DFT results

With LC-ωPBE-D3(BJ)/SMD//B3LYP-D4, we obtain for H3PO4-facilitated splitting of the BF2-OSi(OH)3 cluster (borosilicate glass model) at its B-O linkage by a water molecule in aqueous medium (3 added explicit waters, c(etchant) = 1 mol/L, along the associative path) (remark: this method missed its lab check; in ωB97M-V/SMD it lies below a neighboring minimum, so is no barrier from that side) a Gibbs energy of the second transition state relative to the separated reactants (2 H transfers, 25 °C) of -19.5 kJ/mol.
Calculations on Ge-H bond cleavage in Ge(SiH3)F2-H (SiGe cluster model) by aqueous HF2⁻ (3 added explicit waters, c(etchant) = 1 mol/L, along the associative path) with PBE0-D3(BJ)/SMD//B3LYP-D4 (remark: this method missed its lab check; in ωB97M-V/SMD it lies below a neighboring minimum, so is no barrier from that side) yield a Gibbs energy of the second transition state relative to the separated reactants (Ge-F forms and 2 H transfers, 25 °C) of 57.5 kJ/mol.
Calculations on the aqueous cleavage of the Si-Cl bond of Si(SiH3)3-Cl (a cluster model of silicon after a halogen's etch) by H3PO4 (3 further explicit waters, etchant at 1 mol/L, associative path) with PBE0-D3(BJ)/SMD//B3LYP-D4 (remark: this method missed its lab check; no saddle was found, so a constrained structure stands in for it) yield a Gibbs energy of the second transition state relative to the separated reactants (Si-Cl breaks, 25 °C) of 73.1 kJ/mol.
Calculations on hydrolytic cleavage of the silicon–germanium bond of the SiGe model compound Si(GeH3)(OH)2-GeH3 facilitated by aqueous HF (3 additional explicit water molecules, 1 M etchant, direct pathway without adduct formation) with r2SCAN-D4/SMD//B3LYP-D4 (remark: this method missed its lab check; in ωB97M-V/SMD it lies below a neighboring minimum, so is no barrier from that side) yield a Gibbs energy of the second transition state relative to the separated reactants (2 H transfers, 25 °C) of 47.5 kJ/mol.
With LC-ωPBE-D3(BJ)/SMD//B3LYP-D4, we obtain for the aqueous cleavage of the Si-N bond of SiF3-NHSiH3 (a cluster model of silicon nitride) by water (3 further explicit waters, in pure water, associative path) (remark: this method missed its lab check; in ωB97M-V/SMD it lies below a neighboring minimum, so is no barrier from that side) a Gibbs energy of the second transition state relative to the separated reactants (H transfer, 25 °C) of 2.8 kJ/mol.
With ωB97M-V/C-PCM//B3LYP-D4, we obtain for Si–O bond hydrolysis of Si(OCH2CH3)3-OCH2CH3 in water (pure water, 3 explicit water molecules added, via the associative pathway) (remark: this method missed its lab check; in ωB97M-V/SMD it lies below a neighboring minimum, so is no barrier from that side) a Gibbs energy of the second transition state relative to the separated reactants (2 H transfers, 25 °C) of 106.6 kJ/mol and a Gibbs energy of the third transition state relative to the separated reactants (Si-O breaks and 2 H transfers, 25 °C) of 108.8 kJ/mol.
Calculations on the aqueous oxidation of the Si-H bond of SiH(SiH3)2-H (a cluster model of silicon) by HO2⁻ (1 further explicit water, etchant at 1 mol/L, multistep oxidation) with ωB97M-V/SMD//B3LYP-D4 (remark: this method missed its lab check; probably too high, as this functional overestimates saddles with a long O-O bond; with so few waters the separated reactants lie too high, so the etchant seems too reactive) yield a Gibbs energy of the second transition state relative to the separated reactants (H-O forms, Si-H breaks and O-O breaks, 25 °C) of 72.4 kJ/mol.
Calculations on aqueous ring-opening hydrolysis of Si(OH)2NH(SiH2NH)2 (a cluster representing silicon nitride) via H3PO4-assisted Si–N cleavage at Si(OH)2-NH (3 added explicit waters, c(etchant) = 1 mol/L, along the associative path) with r2SCAN-D4/SMD//B3LYP-D4 (remark: this method missed its lab check; in ωB97M-V/SMD it lies below a neighboring minimum, so is no barrier from that side) yield a Gibbs energy of the second transition state relative to the separated reactants (H transfer, 25 °C) of 6.5 kJ/mol.
With r2SCAN-D4/SMD//B3LYP-D4, we obtain for the aqueous cleavage of the Si-N bond of Si(OH)3-NH2 (a cluster model of silicon nitride) by acid hydrolysis with H3O⁺ (6 further explicit waters, etchant at 1 mol/L, associative path) (remark: this method missed its lab check; in ωB97M-V/SMD it lies below a neighboring minimum, so is no barrier from that side) a Gibbs energy of the second transition state relative to the separated reactants (H transfer, 25 °C) of -23.4 kJ/mol.
With ωB97M-V/C-PCM//B3LYP-D4, we obtain for H3PO4-promoted Si–N hydrolysis of the silicon nitride model cluster Si(NH2)2(OH)-NH2 in water (3 added explicit waters, c(etchant) = 1 mol/L, along the associative path) (remark: this method missed its lab check; in ωB97M-V/SMD it lies below a neighboring minimum, so is no barrier from that side) a Gibbs energy of the second transition state relative to the separated reactants (2 H transfers, 25 °C) of -1.1 kJ/mol.
With PBE0-D3(BJ)/SMD//B3LYP-D4, we obtain for the aqueous cleavage of the Si-O bond of Si(OH)3-OSiH3 (a cluster model of SiO2) by water (helped by HF) (3 further explicit waters, etchant at 1 mol/L, associative path) (remark: this method missed its lab check; in ωB97M-V/SMD it lies below a neighboring minimum, so is no barrier from that side) a Gibbs energy of the second transition state relative to the separated reactants (H transfer, 25 °C) of 76.4 kJ/mol, a Gibbs energy of the third transition state relative to the separated reactants (H transfer, 25 °C) of 80.2 kJ/mol and a Gibbs energy of the fourth transition state relative to the separated reactants (Si-O breaks, 25 °C) of 82.1 kJ/mol.
With ωB97M-V/C-PCM//B3LYP-D4, we obtain for the aqueous cleavage of the Hf-O bond of Hf(OH)3-OTi(OH)3 (a cluster model of doped or mixed HfO2) by HF with H3O⁺ (route starting with metal binding of the new group, in 1 M pre-associated etchant with 3 extra explicit solvent waters) (remark: this method missed its lab check; in ωB97M-V/SMD it lies below a neighboring minimum, so is no barrier from that side; includes the metal's uptake of water; the metal may hold too few waters; forms with a further bridge, which can be much lower, were left out) a Gibbs energy of the second transition state relative to the separated reactants (2 H transfers, 25 °C) of -115.4 kJ/mol.